Computed values

crystal	symmetry	case	method	result
KInO$_2$	P6$_3$/mmc	fixed KRhO$_2$ cell	MS2	calculated bandgap energy 3.27 eV
ordered Al$_{0.75}$Ga$_{0.25}$P$_{0.25}$As$_{0.25}$Sb$_{0.5}$	Amm2	-	HSE03	directionally averaged hole effective mass (harmonic mean) 0.201 m_e; Ga$_4$PAsSb$_2$–Al$_4$PAsSb$_2$ mixing energy (Amm2 endmembers as reference) 5.958 meV/atom